{"compound": "LiNbO3-type MgSiO3(11-20) slab", "system": "7.3 Å film", "method": "PBEsol+D3(BJ)", "EA [eV]": 3.0}
{"compound": "MoVN2(11-20) slab", "space_group": "P-6m2", "system": "8.5 Å film", "method": "PBE", "remark": "doubtful: it includes the strain energy of another functional's geometry", "surface energy [J/m^2]": 2.0}
{"compound": "Hf4CN", "space_group": "Cmmm", "system": "(010) surface, 3.8 Å film", "method": "PBE", "surface energy [J/m^2]": 2.1}
{"compound": "BiSb3Sn4O14", "space_group": "R-3m", "method": "PBE0@PBE", "calculated VBM–CBM gap [eV]": 3.8}
{"compound": "AlGaInAs3(10-10) slab", "space_group": "P63mc", "system": "7.1 Å film", "method": "LDA", "remark": "doubtful: it includes the strain energy of another functional's geometry", "surface energy [J/m^2]": 0.6}
{"compound": "Ta", "system": "(111) film, about 13 Å thick, with Au for the outermost Ta", "method": "r²SCAN", "work function φ [eV]": 4.6}
{"compound": "YLaO3(11-20) slab", "space_group": "P3m1", "system": "7.6 Å film", "method": "PW91", "EA [eV]": 0.7}
{"compound": "Pd(111) slab", "system": "9.0 Å film", "observed": "Pd (fcc, Fm-3m): mean surface energy 2.1 J/m²", "method": "PBE", "remark": "doubtful: it includes the strain energy of another functional's geometry", "surface energy [J/m^2]": 1.3}
{"compound": "Y4P2S3", "space_group": "P-6m2", "system": "I_S defect, 1 in 9", "method": "PBEsol", "remark": "doubtful: it includes the strain energy of another functional's geometry", "substitution energy E_sub [eV]": 2.1}
{"compound": "Ga4TeSe3", "space_group": "P2/m", "system": "sheet, 1 layer", "method": "r²SCAN+D3(BJ)", "mean nearest-neighbour (NN) spacing [angstrom]": 2.468, "thickness t measured between outermost atomic centres [angstrom]": 4.931, "unit cell dimension a [angstrom]": 3.841, "b-axis length [angstrom]": 6.623}
{"compound": "PdCo", "system": "(001) film, about 9 Å thick ({311} on the underlying cubic axes), with Pt for the outermost Pd", "method": "PBEsol", "work function φ [eV]": 5.4}
{"compound": "Al2GaN3", "system": "(010) film, about 14 Å thick ({110} on the underlying cubic axes), with In for the outermost Al", "method": "revTPSS", "EA [eV]": 4.1}
{"compound": "MoSiC2", "space_group": "P63mc", "system": "V_C[0] defect (next to 3 Mo and 1 Si), 32-atom cell, from the pure elements", "method": "MACE-MPA-0 (machine-learned potential)", "energy of formation [eV]": 0.6}
{"compound": "AlGaInSb3", "space_group": "P3m1", "system": "V_Al[0] defect, 24-atom cell, from the pure elements", "method": "r²SCAN", "remark": "doubtful: it includes the strain energy of another functional's geometry", "energy of formation [eV]": 2.4}
{"compound": "TiHfC2(110) slab", "space_group": "P4/mmm", "system": "8.9 Å film", "method": "PW91", "work function φ [eV]": 4.1}
{"compound": "Cs3KNa4Se4", "space_group": "P-43m", "method": "r²SCAN", "conduction-band effective mass [mₑ]": 0.32}
{"compound": "wurtzite AlP", "space_group": "P63mc", "system": "(10-10) surface, 10.0 Å film", "observed": "bulk AlP (zincblende, F-43m): smallest direct gap 3.62 eV (298 K)", "method": "HSE06@PBE", "calculated smallest direct gap [eV]": 2.769}
{"compound": "Ta5NbN6", "space_group": "P-6", "system": "neutral Ta vacancy (site 2 of 4), 36-atom cell, from the pure elements", "method": "PET-MAD-S 1.6 (machine-learned potential)", "energy of formation [eV]": 3.5}
{"compound": "Ga3PAsSb", "space_group": "Imm2", "method": "HSE06@PBE", "calculated VBM–CBM gap [eV]": 0.8}
{"compound": "Si3GeSn2", "space_group": "I-4m2", "method": "PBE", "remark": "doubtful: it includes the strain energy of another functional's geometry", "ΔH_f [eV per atom]": 0.2}
{"compound": "Zr2HfSe5Te", "space_group": "Cm", "system": "sheet, 1 layer", "method": "PBE+D3(BJ)", "remark": "doubtful: the average over energy may be far from the value at the Fermi level itself, and can even change the other way", "electronic DOS in a window of about ±0.2 eV centered on the Fermi energy [states/eV per atom]": 0.132}
{"compound": "Co2Sc", "space_group": "Fd-3m", "system": "H_i[0] defect, 24-atom cell", "method": "PBE", "electronic DOS in a window of about ±0.4 eV centered on the Fermi energy [states/eV per atom]": 1.139, "spin polarization near the Fermi level [%]": -48.41, "maximum local spin moment [μB]": 1.123}
{"compound": "Mo2W5(100) slab", "space_group": "Fmmm", "system": "6.4 Å film", "method": "EAM (force field)", "surface energy [J/m^2]": 2.8}
{"compound": "GeSn2S3Se3", "space_group": "Cm", "system": "sheet, 1 layer", "method": "r²SCAN+rVV10", "m_h* (harmonic average over directions) [mₑ]": 0.528}